formula & space group & system & theory & remark & result \\
\hline
HfAg3S4 & P-43m, #215 & substitutional Zr on the Hf site (Zr_{Hf}), 1 in 4 & HISS & - & density of states within about 0.4 eV of the Fermi level 0.592 states/eV per atom \\
SrLa2Ag2Al7 & C2/m, #12 & neutral antisite La on the Ag sublattice (La_{Ag}), 36-atom cell, from the pure elements & OFR2 & doubtful: it includes the strain energy of another functional's geometry & formation energy 1.5 eV \\
tetragonal tungstic oxide & P4/ncc, #130 & substitutional In on the W site (In_{W}), 1 in 8 & r2SCAN & doubtful & substitution energy 9.4 eV \\
Cd3HgSeTe3(010) surface & Cm, #8 & 4.5 Å film & HSE06 & - & surface energy 0.2 J/m² \\